Crystal  Symmetry  Case  Method  Result
Ti2InAl  P4/mmm  -1.6% biaxial strain in the (100) plane  vdW-DF3-opt2  near-Fermi-level density of states (DOS, window half-width ≈ 0.2 eV) 0.837 states/eV per atom; average Fermi velocity 3.030 10⁵ m/s
SrPd2In  No. 51  under biaxial strain of -1% in the (001) plane  GGA-PBEsol  near-Fermi-level density of states (DOS, window half-width ≈ 0.2 eV) 0.422 states/eV per atom; energy relative to the unstrained structure 2.025 meV per atom; average in-plane normal stress (+ tensile, − compressive) -1.460 GPa
ScOs2  Fd-3m  on the lattice of NpOs2  HSE  near-Fermi-level density of states (DOS, window half-width ≈ 0.2 eV) 0.818 states/eV per atom
W2CoPt  No. 47  -  r2SCAN+SOC  near-Fermi-level density of states (DOS, window half-width ≈ 0.2 eV) 0.602 states/eV per atom; maximum local spin moment 1.257 Bohr magnetons; maximum absolute site-resolved orbital moment m_orb 0.049 Bohr magnetons